DFT results

* InP [F-43m], Bi on P's site at the coherent twin boundary on (111), a rotation twin, charge 0: r2SCAN (VASP) Bader charge of Bi (on the site nearest the fault plane) -0.5 e, shortest Bi-In distance (on the site nearest the fault plane) 2.807 Å, displacement of Bi off its site (on the site nearest the fault plane) 0.01 Å, Bader charge of Bi (far from the fault) -0.5 e, shortest Bi-In distance (far from the fault) 2.807 Å, displacement of Bi off its site (far from the fault) 0.01 Å
* an extra Bi atom in amorphous Ta2N, relaxed from the largest voids, mean over sites: DFT (r2SCAN) (remark: a learned potential made the glass) Bader charge of Bi (at rest) -0.76 e, Bader volume of Bi (at rest) 24.8 Å³, magnetic moment of Bi (at rest) 0.0 μB, distance from Bi to its nearest atom (at rest) 2.71 Å